{"compound": "In₂GaAlP₄", "space_group": "Cm", "experiment": "Al0.25Ga0.25In0.5P (alloy, F-43m): band gap = 2.25 eV (disordered alloy, at direct-indirect crossover composition)", "method": "DD-RSH-CAM", "calculated E_g [eV]": 2.17}
{"compound": "Ga₃P₂As", "space_group": "P6₃mc", "method": "HSE06 hybrid DFT", "calculated E_g [eV]": 1.81}
{"compound": "Sr₂AuCoSi₂", "space_group": "P-4m2", "method": "PBEsol+DMFT", "remark": "not the ground state", "calculated E_g [eV]": 0.00}
{"compound": "Li₄AuNI₂", "space_group": "Immm", "method": "MS0", "calculated E_g [eV]": 1.09}